Calculations on the dissociation step *CH3C(O)2CHC(C)O → *CH3C(O)O + *CHC(C)O on the (100) facet of Ir with RPBE//rev-vdW-DF2 (remark: not checked against measurements) yield a reaction energy at infinite separation of the adsorbed species of -1.12 eV.